First-principles data

The calcium-germanium pair (Ca_Ga–Ge_Ga) in gallium nitride (GaN) (defect charge of 0) was studied in r2SCAN (remark: such values missed their lab check, which had only other elements), where its Ga 2p EB(defective) − EB(pristine) in the initial-state picture for an atom 2.8 Å from the defect centre equals 0.06 eV, its Ga 2p EB(defective) − EB(pristine) in the initial-state picture for an atom 3.5 Å from the defect centre equals 0.21 eV, its Ga 2p EB(defective) − EB(pristine) in the initial-state picture for an atom 4.0 Å from the defect centre equals 0.26 eV, its initial-state Ga 2p core-level binding-energy shift relative to the perfect crystal, averaged over 2 atoms 4.2 Å from the defect center equals 0.22 eV and its initial-state Ga 2p core-level binding-energy shift relative to the perfect crystal, averaged over 2 atoms 4.6 Å from the defect center equals 0.17 eV. Within r2SCAN, the carbon-lithium pair (C_O–Li_Ga) in β-Ga₂O₃ in C2/m (q = +2 e, on the O site with 3 Ga neighbours at 1.84 to 1.94 Å, the O site with 4 Ga neighbours at 1.87 to 2.07 Å and the Ga site with 6 O neighbours at 1.94 to 2.08 Å) (remark: such values missed their lab check, which had only other elements) is found to have an initial-state Ga 2p core-level binding energy shift relative to the pristine crystal for an atom 3.7 Å from the defect center (higher value of 2 inequivalent site types at that distance) of 0.98 eV.